First-principles data

[PBEsol] Mg4Pt2GaPb [P-6m2, No. 187], cell parameters taken from Mg4Pt2GaGe: average DOS within approximately ±0.2 eV of the Fermi level = 0.163 states/eV per atom